Crystal; Symmetry; Method; Volume per atom [A^3/atom]
Mg2Pd3Sn; P-3m1; DFT (r2SCAN); 16